DFT-HSE06 gives magnesium hexafluorozirconate (#132) a theoretical E_g^dir of 8.55 eV.
r2SCAN+U gives weberite-type Na2NiGaF7 an average volume per atom of 12.2 Å³/atom.